Simulation summary

In the lab, HfGeTe4 (Cmc21) shows a density of 7.35 g/cm³ (orthorhombic, 113 K, X-ray density). DFT (PBE) gives HfGeTe4 (Cmc21) a density of 6.59 g/cm³, an energy above competing phases of -7 meV/atom and a cohesive energy of 3.76 eV/atom.